H<sub>2</sub> adsorbed on Cl-precovered Mo(110) with 8.9 Cl atoms per nm², A = 1.12 nm² by RPBE//rev-vdW-DF2 (remark: a rough estimate, and no saddle) => energy barrier for the molecule to penetrate the adlayer, relative to the gas phase 0.85 eV